DFT results

formula, case, theory, result
the gas-phase protolysis ReCl5 + HI → ReCl4I + HCl, -, ωB97X-D3(BJ), Re-Cl distance (reacting bond in the first reactant) 2.29 Å; Re-Cl Mayer bond order (reacting bond in the first reactant) 1.04; Hirshfeld charge on the Re in the first reactant 0.46 e; H-I distance (reacting bond in the second reactant) 1.61 Å; H-I Mayer bond order (reacting bond in the second reactant) 0.99
"reactant complex (RC) for ReCl5 + HN(CH3)2 → Re(N(CH3)2)Cl4 + HCl (protolysis, gas phase)", in the S = 1 spin state, ωB97X-V, Re-Cl distance (bond that the reaction breaks) 2.29 Å; Re-Cl Mayer bond order (bond that the reaction breaks) 1.04; H-N distance (bond that the reaction breaks) 1.02 Å; H-N Mayer bond order (bond that the reaction breaks) 0.94; Re-N distance (bond that the reaction forms) 2.28 Å; Re-N Mayer bond order (bond that the reaction forms) 0.47